formula, symmetry, case, functional, remark, result
Ta3AlC2, P63/mmc, holes, r2SCAN+SOC, "The undoped crystal's own electrons and holes change the coefficient by 10 μV/K or more up to 10²⁰ per cm³ at 300 K, up to 10²¹ at 600 K and up to 10²¹ at 900 K, and the second set's often at heavier doping and lower temperature too. Those values, of which some even have their sign reversed, hang on the overlap, and on giving electrons and holes the same relaxation time. r2SCAN can close a real gap. HSE06 gives these bands no gap", Seebeck coefficient at 900 K and a carrier concentration of 1e+20 cm⁻³ -3 uV/K
TiCoBi, F-43m, hole transport, HSE06+SOC, -, Seebeck coefficient at 900 K and a carrier concentration of 1e+18 cm⁻³ 536 uV/K; Seebeck coefficient at 900 K and a carrier concentration of 1e+19 cm⁻³ 560 uV/K; Seebeck coefficient at 900 K and a carrier concentration of 1e+20 cm⁻³ 367 uV/K; Seebeck coefficient at 900 K and a carrier concentration of 1e+21 cm⁻³ 191 uV/K
ordered Sn0.25Ge0.75Te, Pmn2_1, n-type conduction, r2SCAN+SOC, "The undoped crystal's own electrons and holes change the coefficient by 10 μV/K or more up to 10¹⁸ per cm³ at 600 K and up to 10¹⁹ at 900 K, and the second set's often at heavier doping and lower temperature too. Those values, of which some even have their sign reversed, hang on the gap, and on giving electrons and holes the same relaxation time. r2SCAN usually makes a gap too narrow", Seebeck coefficient at 900 K and a carrier concentration of 1e+19 cm⁻³ -182 uV/K
tetragonal zinc diphosphide, -, hole transport, HSE06+SOC, -, Seebeck coefficient at 900 K and a carrier concentration of 1e+18 cm⁻³ 728 uV/K; Seebeck coefficient at 900 K and a carrier concentration of 1e+19 cm⁻³ 530 uV/K; Seebeck coefficient at 900 K and a carrier concentration of 1e+20 cm⁻³ 333 uV/K; Seebeck coefficient at 900 K and a carrier concentration of 1e+21 cm⁻³ 149 uV/K